formula	system	functional	remark	segregation energy from the film's middle (negative if favorable) [eV per Sc]
freestanding (-111)-oriented monoclinic HfO2 (P21/c) thin film with a thickness of 6 cation layers	2 substitutional Sc (Hf site, second cation layer) and 1 V_O per 44 Å² supercell, clean slab	r2SCAN on r2SCAN+rVV10 geometries	the same calculation in r2SCAN+rVV10 missed its lab check	-0.081